Computed values

The reaction [CH3O3S]* + Ru(tmm)(CO)3 → [CH3O3S]Ru(tmm)(CO)2* + CO (Ru(tmm)(CO)3 = tricarbonyl(trimethylenemethane)ruthenium) at a full inhibitor layer of methanesulfonic acid (bound by MeSO3H → CH3SO3* + ½ H2; 5.6 per nm²), less one molecule per cell, on bare TiN(100) (1.78 nm² cell, gas at 10 Pa) was studied in transition-state theory on r2SCAN+rVV10 (remark: not checked against measurements; from a constrained structure, not a true saddle; its electronic state is in doubt; with estimated vibrations), where its log10 of the net rate per site in s⁻¹, ignoring competing reactions (150 °C) equals -17.0, its log10 of the net rate per site in s⁻¹, ignoring competing reactions (250 °C) equals -14.2 and its log10 of the net rate per site in s⁻¹, ignoring competing reactions (350 °C) equals -12.3. Within transition-state theory on rev-vdW-DF2//r2SCAN+rVV10, the reaction RuO4 → RuO3* + O* at a full inhibitor layer of 1-octanethiol (bound by OctSH → C8H17S* + ½ H2; 5.7 per nm²) on bare Ru(0001) surface (at a gas pressure of 10 Pa, in a 1.57 nm² simulation cell) (remark: not checked against measurements; from a constrained structure, not a true saddle; other bonds change too; the adsorbed precursor is ionized, so this holds only at about one per cell; the inhibitors move aside, over an unknown barrier; the rate leaves out the wait in a deeper state, so may be far too fast; the top may be a constrained point on the way into the layer; with estimated vibrations) is found to have a log10 of the net rate per site in s⁻¹, ignoring competing reactions (150 °C) of -4.9, a log10 of the net rate per site in s⁻¹, ignoring competing reactions (250 °C) of -3.8 and a log10 of the net rate per site in s⁻¹, ignoring competing reactions (350 °C) of -3.1.